DFT results

With r²SCAN, we obtain for Nb$_3$AlN [No. 63] an absorption of a small sphere in water (400 to 700 nm) of 12 μm²/μm³ and an absorption of a small sphere in water (700 to 1350 nm) of 4.5 μm²/μm³.

With r²SCAN, we obtain for Ba$_5$Pd$_2$Bi [No. 140] a mean Bader charge (Ba) of 1.02 e, a mean Bader charge (Pd) of -1.56 e and a mean Bader charge (Bi) of -1.91 e.

With r²SCAN, we obtain for Sc6SnGe2S3 [C2/m] an interband ε2 (3 eV) of 9.5 and an interband ε2 (5 eV) of 7.8.

Calculations on LiBa$_4$AuO$_6$ [No. 63] with r²SCAN yield an energy of formation of -2.3 eV/atom.

Calculations on Y$_3$InTe [No. 11] with r2SCAN+rVV10 yield a field gradient Vzz (In) of -12.7 ×10²¹ V/m², a field gradient's asymmetry (In) of 0.88, a quadrupole coupling size (In) of 237 MHz, a highest NQR line (In) of 36.9 MHz, a field gradient Vzz (Te) of 6.81 ×10²¹ V/m² and a field gradient's asymmetry (Te) of 0.61.

With r2SCAN+U, we obtain for PdCrTaO6 [P42nm] a largest spin moment within a sphere of 2.35 μB and a best other order less best altermagnet of -4.4 meV per magnetic atom.

With r2SCAN+rVV10 shifted to the HSE06 gap, we obtain for RbCd$_3$Cl$_7$ [No. 12] an onset of direct absorption at 1 per μm of 4.24 eV, a computed onset above band gap of 0.25 eV, an onset of direct absorption at 10 per μm of 5.05 eV, a direct absorption at 589 nm of 0.00 per μm and an efficiency of an ideal solar cell 0.5 μm thick by direct absorption of 0.0 %.

Calculations on KCuRhBr6 [C2] with r2SCAN+U+rVV10 yield an electrons per atom (filled shells, Br 4p) of 5.4 and a band centre from the valence band top (filled shells, Br 4p) of -2.28 eV.

With r²SCAN, we obtain for SrGa$_3$Sn [No. 44] a unscreened plasma energy of free electrons of 5.52 eV, a least unscreened plasma energy over polarisations of 2.37 eV, a lowest plasmon of 12.48 eV, a sunlight absorbed by an opaque piece of 37 %, a daylight through a 10 nm film of 16 % and a width of hyperbolic range of 0.80 eV.

With r2SCAN+U, we obtain for BiGaCrO$_5$ [No. 15] a mean Bader charge (Bi) of 2.05 e, a mean Bader charge (Ga) of 1.92 e, a mean Bader charge (Cr) of 2.06 e and a mean Bader charge (O) of -1.21 e.

Calculations on Sc$_4$SnSbO [No. 63] with r²SCAN yield a field gradient Vzz (O) of 3.72 ×10²¹ V/m², a field gradient's asymmetry (O) of 0.00, a quadrupole coupling size (O) of 2.30 MHz and a highest NQR line (O) of 0.691 MHz.

Calculations on Mg$_2$Pd$_5$Si [No. 55] with r²SCAN yield an energy of formation of -0.7 eV/atom.

Calculations on tetragonal NaNbO3 [P4/mbm] with r2SCAN shifted to the HSE06 gap yield a refractive index at long wavelengths of 2.22, an electronic permittivity of 4.95, a refractive index at 589 nm of 2.33, a birefringence at long wavelengths of 0.009, a birefringence at 589 nm of 0.010 and a Abbe number of 15.

Calculations on K2PmPuTe4 [P2/m] with r2SCAN+rVV10 yield a mean electron mass of 10.00 m_e.

Calculations on KAu3Te2 [P-3m1] with r2SCAN+rVV10 shifted to the HSE06 gap yield a refractive index at long wavelengths of 2.88, an electronic permittivity of 8.29, a refractive index at 589 nm of 3.58, a birefringence at long wavelengths of 0.045, a birefringence at 589 nm of 0.451 and an onset of direct absorption at 1 per μm of 1.96 eV.

Calculations on FeTi$_6$N$_4$ [No. 63] with r²SCAN yield an interband ε2 (0.5 eV) of 60, an interband ε2 (0.75 eV) of 41, an interband ε2 (1 eV) of 32, an interband ε2 (1.25 eV) of 33, an interband ε2 (1.5 eV) of 27 and an interband ε2 (2 eV) of 20.

Calculations on Mg$_3$Pt$_2$Ga [No. 227] with r²SCAN yield a volume of 17 Å³/atom.

Calculations on YFeCrO$_5$ [No. 14] with r2SCAN+U yield a nearest neighbours (Cr–O) of 1.85 Å, a nearest neighbours (Fe–O) of 1.87 Å and a nearest neighbours (Y–O) of 2.30 Å.

Calculations on Nb2MoS6 [C2/m] with r2SCAN+rVV10 yield a wavelength (dip in reflectance) of 420 nm and a reflectance (dip in reflectance) of 25 %.

Calculations on Sc$_2$FeGa$_3$ [No. 194] with r²SCAN yield a mean Bader charge (Sc) of 1.43 e, a mean Bader charge (Fe) of -0.49 e and a mean Bader charge (Ga) of -0.79 e.

Calculations on Ca$_2$PdAl$_3$ [No. 194] with r²SCAN yield a unscreened plasma energy of free electrons of 3.84 eV, a least unscreened plasma energy over polarisations of 3.46 eV, a lowest plasmon of 13.46 eV, a plasmonic quality −ε1/ε2 at 633 nm of 0.30, a sunlight absorbed by an opaque piece of 40 % and a daylight through a 10 nm film of 28 %.

With r²SCAN, we obtain for Zr$_6$NbZn$_5$ [No. 71] a bulk modulus of 112 GPa.

With r²SCAN, we obtain for Ac$_2$RhSi$_3$ [No. 69] an energy of formation of -0.9 eV/atom.

Calculations on Mg$_9$In$_2$Al [No. 123] with r²SCAN yield a states at the Fermi level of 0.35 per eV per atom.